formula & space group & functional & mixing energy relative to Cr and W in the Im$\bar{3}$m structure [meV per atom] \\
\hline
CrW & Pm-3m & PET-OMat-S (machine-learned potential) & 26.86 \\